{"compound": "orthorhombic Nb1 O4 Ru1", "space_group": "Cmmm", "system": "SL with (m, n) = (1, 1)", "method": "DFT (PBEsol)", "volume per atom [Å3/atom]": 11}
{"compound": "tetragonal Cu1 Ni1 Rh4 W2", "space_group": "P4/nmm", "system": "SL with (m, n) = (2, 2)", "method": "AM05", "remark": "doubtful: it includes the strain energy of another functional's geometry", "ΔHf [eV/atom]": -0.2}
{"compound": "orthorhombic Ag1 In4 Li1 Sn2 Sr2", "space_group": "Amm2", "system": "SL with (m, n) = (1, 1)", "method": "DFT (r2SCAN)", "mass density [g/cm³]": 6.099, "avg. NN distance rNN [angstrom]": 2.903, "unit-cell edge length a [angstrom]": 6.577, "b lattice parameter [angstrom]": 6.542, "c lattice constant [angstrom]": 12.49, "mean nearest-neighbour (NN) distance of silver for a coordination number of 5 [angstrom]": 2.816}
{"compound": "monoclinic Cd3 S2 Te4 Zn3", "space_group": "Pm", "method": "DFT (r2SCAN)", "ΔHf [eV/atom]": -0.6}
{"compound": "trigonal Br3 Cs2 I3 Mo1", "space_group": "P3m1", "system": "SL with (m, n) = (1, 1)", "method": "DFT (PBEsol)", "total magnetic moment per atom [μB per atom]": 0.2}
{"compound": "BaSrMg4Cu2In2", "space_group": "P4mm", "system": "1 + 1 superlattice", "method": "MACE-MPA-0 (machine-learned potential)", "volume per atom [Å3/atom]": 26}
{"compound": "2H-tantalum disulfide", "method": "OFR2", "electronic DOS in a window of about ±0.4 eV centered on the Fermi energy [states/eV per atom]": 0.635}
{"compound": "monoclinic Cu1 Pd1 Se2 Te2", "space_group": "P2", "system": "SL with (m, n) = (4, 4)", "method": "hybrid DFT (HSE06)", "electronic DOS in a window of about ±0.4 eV centered on the Fermi energy [states/eV per atom]": 0.347}
{"compound": "tetragonal Li2 Rb1 Se2 Tl1", "space_group": "P4mm", "method": "DFT (PBEsol)", "me* [mₑ]": 0.61}
{"compound": "trigonal ordered Sr0.5Ca0.5AgAs", "space_group": "P-3m1", "method": "DFT (r2SCAN)", "unit-cell edge length a [angstrom]": 4.499, "c lattice constant [angstrom]": 8.080, "mass density [g/cm³]": 5.783, "avg. NN distance rNN [angstrom]": 2.821, "mean nearest-neighbour (NN) distance of arsenic for a coordination number of 3 [angstrom]": 2.599}
{"compound": "tetragonal ordered Si0.5Ge0.5S2", "space_group": "I-4", "system": "SL with (m, n) = (1, 1)", "method": "PET-OMat-S (machine-learned potential)", "modulus of rigidity (Hill average) [GPa]": 15.69, "polycrystalline Young's modulus (Hill) [GPa]": 37.92, "maximum zone-centre vibrational frequency of the computational cell [cm-1]": 507.8, "Poisson's ratio νH in the Hill approximation": 0.208, "polycrystalline longitudinal sound velocity [km/s]": 4.052, "speed of sound (shear waves, polycrystal) [km/s]": 2.460}
{"compound": "ZrTiPt2Si4", "space_group": "C2/m", "system": "2 + 2 superlattice", "method": "hybrid DFT (HSE06)", "computed band gap [eV]": 0.0}
{"compound": "hexagonal ordered Zr0.5Ti0.5Te", "space_group": "P-6m2", "system": "SL with (m, n) = (2, 2)", "method": "DFT (r2SCAN)", "computed band gap [eV]": 0.0}
{"compound": "rhombohedral C3 Mo2 Nb2", "space_group": "R-3m", "system": "SL with (m, n) = (2, 2)", "method": "DFT-LDA", "volume per atom [Å3/atom]": 12}
{"compound": "cubic Co1 Fe2 Ge1", "space_group": "F-43m", "method": "DFT (r2SCAN)", "volume per atom [Å3/atom]": 12}
{"compound": "rhombohedral Br2 Ca1 Pb1 Se2 Tl2", "space_group": "R3m", "system": "SL with (m, n) = (1, 1)", "method": "hybrid DFT (HSE06)", "computed band gap [eV]": 1.7}